Computed values

When a free-standing 2D crystal of SnGeSe₄ is calculated with r²SCAN, the IP is 6.1 eV. We ran r²SCAN+D3(BJ) on the (010) surface of orthorhombic Hg₃STe₂ (space group Cmc2₁) (7.7 Å thin film) and found that its IP is 5.3 eV. When the (111) surface of Rb2MnI6 (space group Fm-3m) (12.8 Å film) is calculated with HSE, the IP is 6.0 eV. When the (112̄0) surface of trigonal WTi₂SiC₄ (space group P3m1) (4.8 Å thin film) is calculated with r²SCAN, the IP is 4.2 eV. We ran HSE12 on the (0001) surface of CdO (space group P63/mmc) (4.7 Å film) (remark: doubtful: this k-mesh is coarse for a metal) and found that its IP is 6.2 eV. We ran GGA-PBEsol on the (100) surface of BaCaSi (space group Pnma) (12.7 Å film) and found that its IP is 2.8 eV. We ran r²SCAN on a tellurium atom occupying a selenium lattice site (site 2 of 3) in a sheet of Mo₂SSe₃ (sublattice concentration 1/18) (remark: doubtful) and found that its IP is 5.9 eV. When a free-standing 2D crystal of CdI2-type vanadium dibromide (space group P3̄m1) (4-layer slab) is calculated with r²SCAN+D3(BJ) (remark: not the ground state), the IP is 5.2 eV. We ran LDA on the (100) surface of orthorhombic MgCd₂S₂Se (space group Imm2) (10.4 Å thin film) and found that its IP is 6.2 eV. We ran r²SCAN+SOC on the (110) surface of monoclinic Pb₄SnSSe₄ (space group C2/m) (8.1 Å thin film) and found that its IP is 4.8 eV. When the (112̄0) surface of trigonal Hg₃S₂Se (space group P3m1) (6.3 Å thin film) is calculated with WC, the IP is 5.3 eV. We ran r²SCAN on the (110) surface of orthorhombic Ga₃PAs₂ (space group C222₁) (5.3 Å thin film) (remark: doubtful: the cells may differ in a second way, such as a distortion that only some of them made, so their differences needn't come from the stated change) and found that its IP is 4.9 eV. When a free-standing 2D crystal of trigonal Ac₂SiBr₂ (space group P3̄m1) (thickness 1 layer) is calculated with r²SCAN+D3(BJ)-ATM, the IP is 4.7 eV. When the (100) surface of shcherbinaite (vanadia) (3.5 Å thin film) is calculated with GGA-PBEsol, the IP is 7.7 eV. We ran r²SCAN+D3(BJ) on the (100) surface of orthorhombic CaAg₂SiSe₄ (space group I222) (3.5 Å thin film) and found that its IP is 6.0 eV. When the (112̄0) surface of rhombohedral Ga₄AlN₂P₃ (space group R3m) (5.4 Å thin film) is calculated with HSE12s (remark: doubtful: this k-mesh is coarse for a metal), the IP is 5.9 eV. When the (001) surface of monoclinic CsAuSe₃ (space group C2/c) (14.1 Å thin film) is calculated with BLYP, the IP is 4.4 eV. When the (010) surface of orthorhombic magnesium orthogermanate (Mg₂GeO₄) (space group Pbam) (18.0 Å thin film) is calculated with TASK, the IP is 6.5 eV. When the (100) surface of monoclinic YInSe₃ (space group P2₁/m) (13.9 Å thin film) is calculated with rSCAN, the IP is 5.9 eV. When the (100) surface of tetragonal SrAl₂Te₄ (space group I422) (12.3 Å thin film) is calculated with HSE, the IP is 6.1 eV. When the (010) surface of YMoN3 (space group Pmc21) (11.8 Å film) is calculated with r²SCAN, the IP is 5.2 eV. We ran HSE on the (100) surface of monoclinic BaCuCoF₆ (space group C2) (11.2 Å thin film) and found that its IP is 7.1 eV. We ran MS1 on the (112̄0) surface of hexagonal MgMoN₂ (space group P6₃/mmc) (4.3 Å thin film) and found that its IP is 3.8 eV. When the (110) surface of orthorhombic Ba₂MgBi₂ (space group Cmc2₁) (14.4 Å thin film) is calculated with LDA, the IP is 2.5 eV.